First-principles data

Within r2SCAN+U+rVV10, monoclinic MoSeBr₃ [No. 13] is found to have a mean atoms-in-molecules (AIM) charge on Mo of 1.48 e, a mean atoms-in-molecules (AIM) charge on Se of -0.06 e and a mean atoms-in-molecules (AIM) charge on Br of -0.48 e.
Ca2Mg2Cu3 [C2/m] was studied in r2SCAN, where its plasma frequency ωp equals 4.36 eV, its Fermi-surface rms average of vF equals 5.73 ×10⁵ m/s, its λ × ρ0 equals 15.9 ×10⁻¹⁶ Ω m², its plasma frequency along the direction where it is lowest equals 3.51 eV, its max. plasma freq. equals 5.08 eV and its resistivity scaling figure of merit ρλ for the best axis equals 12.5 ×10⁻¹⁶ Ω m².